Computed values

HSE06-D3(BJ)//r2SCAN+rVV10 run on methylated amorphous SiO2 (a model of SiOCH), with 2.8 Si-CH3 and 1.4 OH per nm², reaction O-H* + Si(nPr)(OMe)3 → O-Si(nPr)(OMe)2* + MeOH (Si(nPr)(OMe)3 = trimethoxy(propyl)silane), 1.45 nm² cell (remark: r2SCAN+rVV10 missed its lab check on barriers; one patch of a glass that a learned potential made; the saddle covers only part of the step; the slab may have a lower form) finished: activation energy from the adsorbed state = 1.28 eV, TS energy relative to separated reactants = 0.17 eV